DFT results

LDA predicts that LiAlSe2 (R-3m) has a C13 of 22.39 GPa, a C33 of 88.71 GPa, a C44 of 32.29 GPa, a Poisson's ratio (Voigt–Reuss–Hill average) of 0.206, an isotropic aggregate V_P of 5.052 km s⁻¹ and a transverse elastic wave velocity in the polycrystal of 3.073 km s⁻¹. GFN1-xTB (tight binding) gives C6PbSi5 (P3m1, #156) a C13 of 77.60 GPa, a C33 of 405.2 GPa and a C44 of 94.50 GPa. PBEsol gives C2SiTi (R3m, #160) a C13 of 101.5 GPa, a C33 of 372.1 GPa, a C44 of 24.02 GPa and a Poisson's ratio (Voigt–Reuss–Hill average) of 0.347. GFN1-xTB (tight binding) predicts that NbS2 (P-3m1, #164) has a C13 of 53.82 GPa, a C33 of 211.7 GPa, a C44 of 19.44 GPa and a Poisson's ratio (Voigt–Reuss–Hill average) of 0.324. PBEsol gives FLaTe (P4/nmm, #129) a C13 of 59.08 GPa, a C33 of 98.61 GPa and a C44 of 45.72 GPa. LDA predicts that TiAl (P4/mmm) (on the lattice of MnAl) has a C13 of 241.6 GPa, a C33 of 311.5 GPa and a C44 of 221.5 GPa. PBE+D4 predicts that Al3AsP2 (I-4m2, #119) has a C13 of 62.35 GPa, a C33 of 123.6 GPa, a C44 of 60.23 GPa, a Poisson's ratio (Voigt–Reuss–Hill average) of 0.266, a Vickers hardness predicted by an empirical model of 6.964 GPa and an isotropic aggregate V_P of 7.112 km s⁻¹. PBE predicts that ordered AlP0.5As0.5 (R3m, #160) has a C13 of 37.28 GPa, a C33 of 149.1 GPa and a C44 of 38.23 GPa.